crystal; space group; theory; result; measured
monoclinic AcGaO5Ti; #15; hybrid DFT (HSE06); calculated electronic band gap 4.48 eV; -
triclinic CO7Sc2Si; #2; DFT (r2SCAN); energy separation between the two highest valence bands 0.22 eV; -
HfCuAuZn; F-43m; DFT (r2SCAN); "shear modulus 26.5 GPa; Young's modulus 75.0 GPa; ν 0.42; mass per unit volume 13.1 g cm⁻³; incompressibility K 150 GPa; universal anisotropy 5.3"; -
TiSnS2; R-3m; DFT (r2SCAN); formation energy -1.11 eV atom⁻¹; -
orthorhombic Au6InPd5; #65; DFT (r2SCAN); "absorption cross section per unit volume of a small sphere in water from 400 to 700 nm 21 μm²/μm³; absorption cross section per unit volume of a small sphere in water from 700 to 1350 nm 4.8 μm²/μm³"; -
monoclinic Sc5SnTe5; #12; r2SCAN+rVV10; "reflectivity for light of wavelength 450 nm 39 %; reflectivity for light of wavelength 550 nm 38 %; reflectivity for light of wavelength 633 nm 37 %; reflectivity for light of wavelength 650 nm 37 %"; -
monoclinic BaCaF7Ni; #14; r2SCAN+U; mean atomic volume 14.0 Å³ per atom; -
Ca8Au2Zn; Cm; DFT (r2SCAN); "shortest Ca–Au distance 3.02 angstrom; shortest Ca–Zn distance 3.19 angstrom"; -
monoclinic AsBaSe2; #5; r2SCAN+rVV10; energy separation between the two highest valence bands 0.15 eV; -
cubic Bi7C12Fe8La21; #225; DFT (r2SCAN); "number of electrons in occupied 2p states per C atom 3.2; occupied C 2p band centre relative to EF -2.85 eV; number of electrons in occupied 6s states per Bi atom 1.6; occupied Bi 6s band centre relative to EF -10.74 eV; number of electrons in occupied 6p states per Bi atom 3.8; occupied Bi 6p band centre relative to EF -2.22 eV"; -
V5W3O20; P1; hybrid DFT (HSE06); "max abs(m) in V atomic spheres 0.70 μB; max abs(m) in O atomic spheres 0.11 μB"; -
Rb2Fe(SO4)2·6H2O Tutton salt; -; r2SCAN+U; "shear modulus 9.6 GPa; Young's modulus 25.7 GPa; ν 0.34; mass per unit volume 2.54 g cm⁻³; incompressibility K 25.8 GPa; universal anisotropy 0.72"; density 2.516 g/cm³
Ba3In2O5Te; P4/mmm; DFT (r2SCAN); "elastic constant C11 147 GPa; elastic constant C12 86.1 GPa; elastic constant C13 45.6 GPa; elastic constant C33 87.0 GPa; elastic constant C44 38.8 GPa; elastic constant C66 64.0 GPa"; -
tetragonal Al5Ta4; #139; DFT (r2SCAN); "NN Al–Al separation 2.74 angstrom; shortest Ta–Al distance 2.75 angstrom"; -
orthorhombic B2FeTa2; #71; DFT (r2SCAN); "NN B–B separation 1.83 angstrom; shortest Fe–B distance 2.19 angstrom; shortest Ta–B distance 2.40 angstrom"; -
tetragonal AlMg2P2Ru5; #127; DFT (r2SCAN); "reflection dip wavelength λ_dip 420 nm; dip reflectance 35 %"; -
trigonal AgAl2CaGa2; #164; DFT (r2SCAN); calculated electronic band gap 0.00 eV; -
orthorhombic F3Sb; #19; DFT (r2SCAN); "elastic constant C11 20.5 GPa; elastic constant C12 4.2 GPa; elastic constant C13 8.9 GPa; elastic constant C22 28.8 GPa; elastic constant C23 6.8 GPa; elastic constant C33 35.7 GPa"; -
NaEuP4O12; P21/c; DFT (r2SCAN); "mh* along b 38 mₑ; hole effective mass mh* at 23° to the [101] axis 38 mₑ"; -
monoclinic AcK2NpO6; #14; DFT (r2SCAN); "electric field gradient Vzz at K -1.07 ×10²¹ V/m²; EFG asymmetry (K) 0.82; magnitude of e²qQ/h at the K site 1.56 MHz; K NQR frequency ν_NQR (highest line) 0.860 MHz; electric field gradient Vzz at Ac 3.57 ×10²¹ V/m²; EFG asymmetry (Ac) 0.47"; -
rhombohedral AgB2F8Tl; #148; DFT (r2SCAN); "E_hull 13 meV/atom; atomisation energy per atom 4.69 eV atom⁻¹; mass per unit volume 4.66 g cm⁻³; formation energy with SOC -2.643 eV atom⁻¹"; -
Li3BiMg2O6; C2/m; DFT (r2SCAN); "shortest Bi–O distance 2.09 angstrom; shortest Mg–O distance 2.10 angstrom; shortest Li–O distance 2.14 angstrom"; -
tetragonal Cu6HfSi2; #123; DFT (r2SCAN); "absorption cross section per unit volume of a small sphere in water from 400 to 700 nm 18 μm²/μm³; absorption cross section per unit volume of a small sphere in water from 700 to 1350 nm 4.5 μm²/μm³"; -
Rh6CuIn5; Cmmm; DFT (r2SCAN); "shear modulus 74.8 GPa; Young's modulus 197 GPa; ν 0.31; mass per unit volume 11 g cm⁻³; incompressibility K 175 GPa; universal anisotropy 0.42"; -
orthorhombic Al4IrPd2; #65; DFT (r2SCAN); "ε2 at 3 eV excluding the intraband (Drude) term 7.3; ε2 at 5 eV excluding the intraband (Drude) term 7.3"; -
orthorhombic Cr2Ir5V; #71; DFT (r2SCAN); "average Bader volume of V 8.8 Å^3; average Bader volume of Cr 9.4 Å^3; average Bader volume of Ir 16.4 Å^3"; -
Sr2Pd3GaAl4; P-4m2; DFT (r2SCAN); "reflectivity for light of wavelength 450 nm 62 %; reflectivity for light of wavelength 550 nm 73 %; reflectivity for light of wavelength 633 nm 70 %; reflectivity for light of wavelength 650 nm 69 %"; -
AgNbF6; R-3; DFT (r2SCAN); mean atomic volume 16.0 Å³ per atom; -
orthorhombic CuInTe3Zr; #63; r2SCAN+rVV10; "absorption cross section per unit volume of a small sphere in water from 400 to 700 nm 12 μm²/μm³; absorption cross section per unit volume of a small sphere in water from 700 to 1350 nm 2.6 μm²/μm³"; -
monoclinic AgBiSn2Te4; #10; r2SCAN+rVV10; "spectral width of the indefinite-permittivity range 0.00 eV; average imaginary part of the interband relative permittivity (800–2500 nm) 56"; -
orthorhombic AlCsCuF6; #62; hybrid DFT (HSE06); calculated electronic band gap 4.58 eV; -
monoclinic Ga2O6SiSr; #15; DFT (r2SCAN); "electron m* at 3° relative to the c axis 0.38 mₑ; me* perpendicular to that axis 0.48 mₑ"; -